Calculations on aluminum monophosphide (AlP) in Cmc2₁ with r²SCAN yield a mean atomic volume of 20.5 Å³/atom.